r2SCAN gives Pd₅Ca (#191) a ħω_p (intraband, unscreened) of 4.97 eV, an unscreened plasma energy (minimum over polarisation directions) of 4.58 eV, an energy of the lowest plasmon mode of 7.70 eV, a −Re(ε)/Im(ε) at a wavelength of 633 nm of 0.65, a solar absorptance of an opaque sample of 33 % and a daylight transmittance of a 10 nm film of 27 %.